Computed values

HISS predicts that Ti2MoAlN2 [Imm2] (at 4 GPa) has a computed energy band gap of 0.0 eV.